Calculated properties

compound & space group & system & theory & remark & result \\
\hline
W2Mo2RuRhCo10 & Imm2 & - & WC & - & density of electronic states g(E) within roughly 0.4 eV on either side of the Fermi level 0.893 states/eV per atom; spin polarization ratio near the Fermi energy -0.62 %; maximum site-projected spin moment 0.217 μB \\
MgCu2O4 & Imma & neutral lithium interstitial (Li_{i}), 28-atom host supercell & HSE06 & - & density of electronic states g(E) within roughly 0.4 eV on either side of the Fermi level 0.047 states/eV per atom; spin polarization ratio near the Fermi energy -35.67 %; total spin moment ms of the cell 5 μB; maximum site-projected spin moment 1.046 μB \\
Mg5Zn4 & I4/mmm & - & HISS & - & density of electronic states g(E) within roughly 0.4 eV on either side of the Fermi level 0.287 states/eV per atom \\
NiAs-type TiSe & P63/mmc & Ca substituting for Ti, 1 in 18 & HSE12s & - & density of electronic states g(E) within roughly 0.4 eV on either side of the Fermi level 0.494 states/eV per atom \\
Ti3PtSe6 & R-3 & neutral platinum-on-selenium antisite defect (Pt_{Se}), 30-atom host supercell & HSE06 & doubtful: the average over energy may be far from the value at the Fermi level itself, and can even change the other way & density of electronic states g(E) within roughly 0.4 eV on either side of the Fermi level 0.335 states/eV per atom \\
Zr2MoCu & Fm-3m & neutral vacant molybdenum site (Va_{Mo}), 32-atom host supercell & vdW-DF3-opt2 & - & density of electronic states g(E) within roughly 0.4 eV on either side of the Fermi level 0.789 states/eV per atom \\
FeNiB & Pmma & neutral vacant boron site (Va_{B}) (next to 3 Fe and 6 Ni), 36-atom host supercell & r²SCAN+rVV10 & - & density of electronic states g(E) within roughly 0.4 eV on either side of the Fermi level 0.658 states/eV per atom; spin polarization ratio near the Fermi energy -57.01 %; total spin moment ms of the cell 35.82 μB; maximum site-projected spin moment 2.825 μB \\
VNi2Te3 & P2_1/m & - & r²SCAN+D3(BJ) & - & density of electronic states g(E) within roughly 0.4 eV on either side of the Fermi level 0.643 states/eV per atom \\
BiGaSnTe & R3m & - & MS0 & - & density of electronic states g(E) within roughly 0.4 eV on either side of the Fermi level 0.112 states/eV per atom \\
Ta5Mo & P4/mmm & neutral O interstitial, 24-atom cell & PBEsol & - & density of electronic states g(E) within roughly 0.4 eV on either side of the Fermi level 0.956 states/eV per atom \\
La2PdCuGe2 & P-6m2 & silicon dopant on a germanium site (Si_{Ge}) (next to 3 Pd), 5.56% Si-doped & PBEsol & doubtful & density of electronic states g(E) within roughly 0.4 eV on either side of the Fermi level 0.670 states/eV per atom \\
Ba2Pt6GaAs & R-3m & - & MS1 & - & density of electronic states g(E) within roughly 0.4 eV on either side of the Fermi level 0.403 states/eV per atom \\